Calculated properties

Within harmonic transition-state theory on rev-vdW-DF2, CH3CH2OH* + Br* -> CH3CH2O* + HBr* on W (110) (remark: this method missed its lab check on barriers) is found to have a log10 of the forward rate constant in s⁻¹ (200 °C, per site at unit coverages) of 0.7, a log10 of the forward rate constant in s⁻¹ (300 °C, per site at unit coverages) of 2.9, a log10 of the forward rate constant in s⁻¹ (400 °C, per site at unit coverages) of 4.4 and a log10 of the backward rate constant in s⁻¹ (300 °C, per site at unit coverages) of 10.1.
Within harmonic transition-state theory on r²SCAN+rVV10//rev-vdW-DF2, AlHF* -> AlH* + F* on γ-TiAl(110) with Al termination (remark: the same calculation in rev-vdW-DF2 missed its lab check on barriers; the slab's lower magnetic state isn't used) is found to have a log10 of the forward rate constant in s⁻¹ (200 °C) of 7.1, a log10 of the forward rate constant in s⁻¹ (300 °C) of 8.2, a log10 of the forward rate constant in s⁻¹ (400 °C) of 8.9 and a log10 of the backward rate constant in s⁻¹ (300 °C, per site at unit coverages) of 10.6.
the reaction Al(C2H5)2* + CuI* → Al(C2H5)2I* + Cu* on the Al-terminated θ-CuAl2(001) surface was studied in harmonic transition-state theory on r²SCAN+rVV10//rev-vdW-DF2 (remark: the same calculation in rev-vdW-DF2 missed its lab check on barriers), where its log10 of the forward rate constant in s⁻¹ (200 °C, per site at unit coverages) equals 4.1, its log10 of the forward rate constant in s⁻¹ (300 °C, per site at unit coverages) equals 5.4 and its log10 of the forward rate constant in s⁻¹ (400 °C, per site at unit coverages) equals 6.3.
Within harmonic transition-state theory on RPBE//rev-vdW-DF2, the reaction CH2CHCH* → C2H2* + CH2* on Si-terminated MnP-type RhSi(011) (axes b < a < c) is found to have a log10 of the forward rate constant in s⁻¹ (200 °C) of -6.0, a log10 of the forward rate constant in s⁻¹ (300 °C) of -2.6, a log10 of the forward rate constant in s⁻¹ (400 °C) of -0.3 and a log10 of the backward rate constant in s⁻¹ (300 °C, per site at unit coverages) of 3.3.
the reaction CH2N* → HCN* + H* on Ni/Si-terminated NiSi(111) was studied in harmonic transition-state theory on optB88-vdW//rev-vdW-DF2 (remark: the same calculation in rev-vdW-DF2 missed its lab check on barriers), where its log10 of the forward rate constant in s⁻¹ (200 °C) equals -0.3, its log10 of the forward rate constant in s⁻¹ (300 °C) equals 2.1, its log10 of the forward rate constant in s⁻¹ (400 °C) equals 3.8 and its log10 of the backward rate constant in s⁻¹ (300 °C, per site at unit coverages) equals 0.7.
Within harmonic transition-state theory on RPBE//rev-vdW-DF2, SiH2N(CH3)2* → N(CH3)2* + SiH2* on Mo(110) is found to have a log10 of the forward rate constant in s⁻¹ (200 °C) of 9.7, a log10 of the forward rate constant in s⁻¹ (300 °C) of 10.4, a log10 of the forward rate constant in s⁻¹ (400 °C) of 10.9 and a log10 of the backward rate constant in s⁻¹ (300 °C, per site at unit coverages) of 6.5.
the reaction Ti(CH3CH(CH3)O)* + H* → Ti* + CH3CH(CH3)OH* on Si-terminated C54-TiSi2(111) was studied in harmonic transition-state theory on optB88-vdW//rev-vdW-DF2 (remark: the same calculation in rev-vdW-DF2 missed its lab check on barriers; the saddle is only one stage's, and another may be higher; DFT didn't follow the whole path), where its log10 of the forward rate constant in s⁻¹ (200 °C, per site at unit coverages) equals -8.7, its log10 of the forward rate constant in s⁻¹ (300 °C, per site at unit coverages) equals -4.9, its log10 of the forward rate constant in s⁻¹ (400 °C, per site at unit coverages) equals -2.2 and its log10 of the backward rate constant in s⁻¹ (300 °C, per site at unit coverages) equals 11.7.
Within harmonic transition-state theory on optB88-vdW//rev-vdW-DF2, the step from cyclo[C(CHCH)CHCHCHCHCH]* and O* (initial state) to cyclo[C(CHC)CHCHCHCHCH]* and OH* (final state) on the Ru(10-15) facet (remark: the same calculation in rev-vdW-DF2 missed its lab check on barriers) is found to have a log10 of the forward rate constant in s⁻¹ (200 °C, per site at unit coverages) of 0.5, a log10 of the forward rate constant in s⁻¹ (300 °C, per site at unit coverages) of 2.7, a log10 of the forward rate constant in s⁻¹ (400 °C, per site at unit coverages) of 4.3 and a log10 of the backward rate constant in s⁻¹ (300 °C, per site at unit coverages) of 1.5.
Within harmonic transition-state theory on RPBE//rev-vdW-DF2, the reaction Ti(HCl)(NH)Cl3* → Ti(NH)Cl3* + HCl* on N/Ti-terminated TiN(100) (remark: freeing the products takes more than this barrier; only an estimate, as no saddle converged; a reactant or product has no intact minimum) is found to have a log10 of the forward rate constant in s⁻¹ (200 °C) of 13.0, a log10 of the forward rate constant in s⁻¹ (300 °C) of 12.9 and a log10 of the forward rate constant in s⁻¹ (400 °C) of 12.8.
Within harmonic transition-state theory on rev-vdW-DF2, dissociation of adsorbed AlHBr into AlH* and Br* on Al-terminated Al3Ti(110) (remark: this method missed its lab check on barriers) is found to have a log10 of the forward rate constant in s⁻¹ (200 °C) of 10.7, a log10 of the forward rate constant in s⁻¹ (300 °C) of 11.1, a log10 of the forward rate constant in s⁻¹ (400 °C) of 11.4 and a log10 of the backward rate constant in s⁻¹ (300 °C, per site at unit coverages) of 12.4.
Within harmonic transition-state theory on optB88-vdW//rev-vdW-DF2, the reaction SiOH* → OH* + Si* on Si-terminated hexagonal MoSi2(10-11) (remark: the same calculation in rev-vdW-DF2 missed its lab check on barriers) is found to have a log10 of the forward rate constant in s⁻¹ (200 °C) of 3.1, a log10 of the forward rate constant in s⁻¹ (300 °C) of 4.7, a log10 of the forward rate constant in s⁻¹ (400 °C) of 5.8 and a log10 of the backward rate constant in s⁻¹ (300 °C, per site at unit coverages) of 4.1.
Within harmonic transition-state theory on optB88-vdW//rev-vdW-DF2, the surface step Si3H8* + Cl* → SiH3SiH2SiH2* + HCl* on the Co/Si-terminated (100) face of CoSi (remark: the same calculation in rev-vdW-DF2 missed its lab check on barriers; an adsorbate has partly split) is found to have a log10 of the forward rate constant in s⁻¹ (200 °C, per site at unit coverages) of 1.6, a log10 of the forward rate constant in s⁻¹ (300 °C, per site at unit coverages) of 3.6, a log10 of the forward rate constant in s⁻¹ (400 °C, per site at unit coverages) of 5.1 and a log10 of the backward rate constant in s⁻¹ (300 °C, per site at unit coverages) of 9.7.